Calculated properties

brookite cell of 8 TiO2 units with silicon on 3 of its titanium sites, SG P1, 1 SQS cell, unstressed
functional: HSE06 on r²SCAN+rVV10 geometries
remark: not checked against measurements; the brookite cell's phonons weren't tested
calculated band gap: 4.03 eV

m-Hf0.25Zr0.75O2 (P21/c), zero pressure, one Zr24Hf8O64 SQS
functional: PBEsol
calculated band gap: 3.65 eV

polar orthorhombic (Pca21) ZrO2 with Ge on 6.25% of the cation sites, (001) film at -3% biaxial strain, one quasi-random Zr30Ge2O64 cell, uniform polarization reversal through the tetragonal structure
functional: HSE06 on r²SCAN+rVV10 geometries
calculated band gap (at the transition state): 5.44 eV

5-monolayer WS2 film with AbA BaB AbA BaB AbA stacking order, stacking listed bottom to top, anions in uppercase
functional: r²SCAN+rVV10
remark: not checked against measurements
calculated band gap: 1.23 eV

wurtzite GaN co-doped with Zn (4.17% of cation sites) and Nb (2.08% of cation sites), 0 GPa, one Ga45Zn2NbN48 quasirandom supercell, spatially uniform +P to −P switching through P6_3/mmc
functional: HSE06 on r²SCAN+rVV10 geometries
calculated band gap (at the transition state): 2.67 eV

Sr-site-substituted SrTiO3 in the perovskite structure (1 Cd per 4 f.u.), stress-free, space group Cm
functional: HSE06 on r²SCAN+rVV10 geometries
remark: not checked against measurements
calculated band gap: 3.68 eV

vacancy-compensated Gd-doped HfO2 (monoclinic, P21/c) with 6.25% Gd on cation sites and 1.56% vacancies on O sites, coherent with the (001) plane of the polar phase at 0% biaxial strain, in its own most stable orientation, one SQS supercell (Hf30Gd2O63)
functional: HSE06 on r²SCAN+rVV10 geometries
remark: not checked against measurements; 4f levels left out
calculated band gap (counting any defect levels): 5.47 eV

wurtzite Al0.75Sc0.25N co-doped with Ca (8.33% of cation sites) and Zr (8.33% of cation sites), zero pressure, one Al28Sc12Zr4Ca4N48 SQS
functional: LDA
remark: the same calculation in HSE06 missed its lab check
calculated band gap (counting any defect levels): 1.96 eV